crystal	space group	functional	real relative permittivity (n² − k²) at 633 nm	imaginary dielectric function ε_2(633 nm)
ZrMoFe4	F-43m	DFT-r2SCAN	-1.3	29
Pt7InSi2	I4/mmm	DFT-r2SCAN	-4.1	25
RhCuAl2	Cmme	DFT-r2SCAN	12	30
ScHfRuRh	F-43m	DFT-r2SCAN	-1.4	13
Cu6TiGeS8	F-43m	DFT-r2SCAN	6.1	6.4
Ti3Ni2Ru	P4/mmm	DFT-r2SCAN	5.5	15
Ba2Mg4In3Ga	P-4m2	DFT-r2SCAN	-2.0	14
LaRuZn11	C2/m	DFT-r2SCAN	-2.2	23
Mg2HfTa3N6	C2/m	DFT-r2SCAN	-4.5	12
Hf4InAlN2	P-6m2	DFT-r2SCAN	4.2	19
ordered Pd2Sb0.5As0.5	Cmc2_1	DFT-r2SCAN	-5.5	19
Rh2FeGa	Fm-3m	DFT-r2SCAN	14	25